am-HfO2 with 6.7 F per nm² of surface, reaction Hf* + 4 F* + 3 Al(CH3)3(g) → Hf vacancy + HfF(CH3)3(g) + 3 AlF(CH3)2(g) at a top Hf atom (originally bonded to 5 F and 1 O), A = 1.19 nm² per surface cell
functional: rev-vdW-DF2//r2SCAN+rVV10
remark: r2SCAN+rVV10 missed its lab check on which materials etch; one patch of a glass that a learned potential made; the surface is metastable, as it has a lower form
overall reaction energy per atom removed: 4.15 eV

amorphous Si3N4 with NH2 and NH surface densities of 4.3 and 4.3 nm⁻², respectively, Cl atom (bonded to Si; accepting an H bond from N; Cl-Si 2.08 Å; one of 2 alike) of intact adsorbed SiHCl3, surface coverage 0.86 nm⁻²
functional: PBEsol ΔSCF on r2SCAN+rVV10 geometries
remark: its lab check passed, but had no case like this; one small patch, and a learned potential made the glass; the surface is metastable, as it has a lower form
Cl 2p3/2 core-level binding energy (CLBE, from the surface's pre-adsorption vacuum level, aligned to one measured peak): 203.93 eV

gas-phase reaction TaHI4 → TaI3 + HI
functional: transition-state theory on r2SCAN-D4//ωB97M-V
remark: not checked against measurements; the saddle lies below the separated products; the products need a change of spin
decadic logarithm of k∞ in s⁻¹ at a temperature of 200 °C: -9.8
decadic logarithm of k∞ in s⁻¹ at a temperature of 300 °C: -5.6
decadic logarithm of k∞ in s⁻¹ at a temperature of 400 °C: -2.7

the gas-phase reaction SeCl2 + NH3 → SeCl(NH2) + HCl
functional: PBE0-D3(BJ)
remark: not checked against measurements
ΔH_298K for the reaction: 2.2 kJ mol⁻¹
entropy of reaction, ΔS_rxn (T = 298 K, P = 1 bar): -5 J/(mol K)

amorphous In-Ga-Zn oxide (In:Ga:Zn = 1:3:6), O atom (bonded to 1 In, 2 Ga and 1 Zn at 1.84 to 2.36 Å), defect-free, quenched sample 2
functional: LAK on r2SCAN geometries
remark: such values missed their lab check; a learned potential made the glass
C_Q(¹⁷O): 3.27 MHz

loss of one H atom from adsorbed SiHF3 to the Mo(321) surface, leaving SiF3* and H*
functional: rev-vdW-DF2
remark: not checked against measurements
ΔE_rxn (species adsorbed separately): -1.81 eV

InGaZnO4 (amorphous, low density, 5.24 g/cm³), O atom (of a hydroxyl; neighbours Zn at 2.15 Å (which has 5 O), In at 2.21 Å (6 O), In at 2.31 Å (5 O); H at 0.967 Å; 0.97 Å from the defect) at interstitial H (charge -1; as a hydroxyl; nearest metals Zn at 2.6 Å, In at 2.7 Å, In at 2.7 Å, Ga at 3.0 Å and Ga at 3.3 Å)
functional: LAK on r2SCAN geometries
remark: such values missed their lab check; a learned potential made the glass; metals trap two of the electrons, and in HSE06 such forms are almost never as stable as charge +1; includes a lasting rearrangement of the glass
C_Q(¹⁷O): -6.86 MHz
EFG asymmetry parameter η: 0.16

5-layer stack of MoS2 in AbA BcB CaC AbA CaC stacking, stacking listed bottom to top, anions in uppercase
functional: rev-vdW-DF2
remark: not checked against measurements
a (fixed at the monolayer value): 3.163 angstrom
interlayer binding energy per unit area per interface: 22.66 meV Å⁻²
Δφ (electrostatic potential in vacuum, above minus below): -126.2 mV
2D sheet polarization normal to the plane (positive toward the top): -1.117 pC/m

oxygen interstitial (O_i) in amorphous In-Zn oxide with In:Zn = 5:1, where, in charge state 0, a peroxide bond joins an O lying 2.26 and 2.33 Å from two In atoms to an O lying 2.06 Å from Zn and 2.29 and 2.36 Å from two In atoms
functional: DD-PBE0
remark: a learned potential made the glass; not checked against measurements, and a related check on crystals missed; a single hole may be bound too weakly; one site in one model
correlation energy U including structural relaxation: -0.70 eV

amorphous In-Ga-Zn oxide (In:Ga:Zn = 1:3:2), Ga atom (bonded to 5 O; 3.93 Å from the defect) at an O vacancy holding one H (charge +1; as H on metal; the missing O was bonded to 1 Ga and 3 Zn; nearest metals Ga at 1.7 Å, Zn at 2.1 Å, Zn at 2.1 Å, Zn at 2.3 Å and Ga at 3.0 Å)
functional: HSE06 on r2SCAN geometries
remark: such values missed their lab check; a learned potential made the glass
quadrupole interaction constant C_Q of the ⁷¹Ga nucleus: 34.5 MHz

α-cristobalite SiO2 cut along the (101) plane and hydroxylated to 4.9 Q³ Si–OH groups per nm², etch step (*O)Si(CH3)3 + HF(g) + NH3(g) → *OH + NH3(g) + SiF(CH3)3(g) (HF breaking the last Si-O back bond, with NH3 as the proton's relay), 1.63 nm² slab model
functional: RPBE//r2SCAN+rVV10
remark: not checked against measurements
coadsorption energy E_coads of both reactant molecules (negative = bound): -0.84 eV
reaction energy E_rxn (separated reactants to separated products, best of the sites sampled): -0.52 eV

gas-phase ion-pair formation e⁻ + iPr → CH3CH⁺ (rearranged) + CH3⁻ + e⁻, parent molecule: isopropyl radical
functional: PBE0-D3(BJ)//ωB97X-D3(BJ)
remark: not checked against measurements
reaction threshold energy from thermochemistry at 0 K: 11.64 eV

Nd-doped tetragonal (P42/nmc) Hf0.5Zr0.5O2 with Nd on 18.8% of cation sites and compensating vacancies on 4.69% of O sites, fully relaxed, single Hf13Zr13Nd6O61 SQS
functional: HSE06 on r2SCAN+rVV10 geometries
remark: not checked against measurements; the tetragonal cell is distorted, and is tetragonal only on average; nearer to cubic than to tetragonal; 4f levels left out
calculated bandgap energy (counting any defect levels): 5.33 eV

Ru(0001), with a quarter layer of O in hcp hollows (2×2), surface Ru atom (bonded to O and 9 Ru, and to O and Ru of the adsorbate; 1.0 Å below the adsorbate-free surface's top heavy atom; one of 2 alike) beside reacted RuO4 (split into O2Ru (on Ru) and 2 × O (on Ru)), coverage 0.99 per nm²
functional: r2SCAN ΔSCF on r2SCAN+rVV10 geometries
remark: its lab check passed, but had no case like this; other products may be lower
EB(Ru 3d5/2) (EF = 0, calibrated to one experimental line): 280.45 eV
Ru 3d5/2 core-level shift with respect to the substrate line: 0.45 eV
initial-state term of ΔEB(Ru 3d5/2) relative to the substrate line: 0.53 eV
final-state (screening) contribution to the Ru 3d5/2 binding energy shift from the substrate line: -0.08 eV

amorphous In-Ga-Zn oxide (In:Ga:Zn = 3:1:1), O atom (bonded to 3 In and 1 Ga; to 2 In and 1 Ga without the defect; 3.22 Å from the defect) at an O vacancy (charge 0; the missing O was bonded to 3 In and 1 Ga; nearest metals In at 1.7 Å, Ga at 1.7 Å, In at 2.6 Å, In at 2.8 Å and In at 3.5 Å)
functional: r2SCAN
remark: not checked against measurements; a learned potential made the glass; with the core hole its sign may differ
initial-state O 1s binding energy relative to the average for oxygen in the defect-free film: -0.19 eV
initial-state contribution to the O 1s binding energy shift, referenced to the same atom with no defect present: 0.11 eV

stack of Al2SiO5 on GaN(0001), interface 2, between N-face (000-1) GaN and Al2SiO5
functional: r2SCAN
remark: one small model of the interface; the same calculation in HSE06 missed its lab check
ΔEv (GaN VBM − a-Al2SiO5 VBM): 0.71 eV
conduction-band discontinuity ΔEc, amorphous Al2SiO5 minus GaN: 1.54 eV

a-InGaZnO (In:Ga:Zn = 2:1:1), Zn atom (bonded to 4 O at 1.88 to 2.07 Å), pristine, quenched model 5
functional: LAK on r2SCAN geometries
remark: such values missed their lab check; a learned potential made the glass
⁶⁷Zn C_Q: -25.4 MHz

the reaction CHCHCH* → C2H2* + CH* on Al/Ir-terminated IrAl(110)
functional: rev-vdW-DF2
remark: a much lower path may exist
r‡(C–C), breaking bond: 2.13 angstrom
modulus of the imaginary harmonic frequency of the transition structure on a rigid slab: 145 cm⁻¹
q_Bader(ads) at the TS: -1.17 e
ΔE_ZPE‡ for the forward reaction: -0.10 eV

uncoated TiN(100) substrate, ordered monolayer of the phosphonic acid C4H11O3P (R-PO(OH)2 → RPO3H* + ½ H2, R = butyl), Γ = 3.74 molecules nm⁻², 1/cell
functional: BEEF-vdW on rev-vdW-DF2 geometries
remark: not checked against measurements
ΔE_rxn per molecule (vs uncoated surface + gas, negative if favourable): -2.78 eV
bare-surface work function Φ0: 3.15 eV

[FeCl(OH)(H2O)4]+ in water, sextet state, octahedral geometry
functional: ωB97M-V/SMD//B3LYP-D4 with no outer waters
bond order between iron and chlorine from Wiberg analysis: 0.51
WBI(Fe–OH): 0.66
smallest Fe–O(water) Wiberg bond index (WBI): 0.15
highest WBI among the Fe–H2O bonds: 0.20

the gas-phase reaction Si(NMe2)3(NEt2) → SiH(NMe2)3 + EtN=CHMe
functional: PBE0-D3(BJ)
modulus of the imaginary harmonic frequency of the transition structure: 531 cm⁻¹
breaking C-H bond length in the transition state: 1.916 angstrom
breaking Si-N bond length in the transition state: 1.916 angstrom
dTS(Si-H), forming bond: 1.669 angstrom

LiCa2Si3 [Pnnm], r2SCAN structure, axes c < a < b
functional: r2SCAN
ballistic conductance per unit area across the (111) plane: 0.263 ×10¹⁵ S/m²

gaseous InBr3(NCMe), name: (acetonitrile)tribromoindium
functional: ωB97X-D3(BJ)
center-to-ligand In-Br separation: 2.447 angstrom
distance between the indium and nitrogen atoms: 2.296 angstrom
θ_Br-In-Br: 118 degrees
angle subtended at In by Br and N: 99 degrees

electron-induced heterolytic cleavage HCNH → HCN⁺ + H⁻ in the gas phase, parent molecule: iminomethyl radical
functional: r2SCAN-D4//ωB97X-D3(BJ)
remark: not checked against measurements
reaction threshold energy from thermochemistry at 0 K: 13.70 eV